First-principles data

a-InGaO (In:Ga = 1:1), O atom (bonded to 2 In and 1 Ga; 2.98 Å from the defect) at interstitial H (charge -1; as H on metal; nearest metals In at 1.8 Å, In at 2.2 Å, In at 2.5 Å, Ga at 3.0 Å and Ga at 3.2 Å) by LAK on r2SCAN geometries (remark: such values missed their lab check; a learned potential made the glass; usually not the lowest form at this charge) → ¹⁷O NMR quadrupolar coupling parameter C_Q 5.44 MHz
amorphous In-Zn oxide (In:Zn = 5:1), O atom (bonded to 4 In; 1.79 Å from the defect) at an O vacancy (charge +2; the missing O was bonded to 3 In; nearest metals In at 2.1 Å, In at 2.1 Å, In at 2.7 Å, Zn at 3.0 Å and In at 3.8 Å) by r²SCAN (remark: such values missed their lab check; a learned potential made the glass) → ¹⁷O NMR quadrupolar coupling parameter C_Q 3.98 MHz, electric field gradient asymmetry parameter 0.63